CsTaTeO6 (P312)
functional: DFT-r2SCAN
nearest neighbours (Te–O): 1.94 Å
nearest neighbours (Ta–O): 2.00 Å
nearest neighbours (Cs–O): 3.09 Å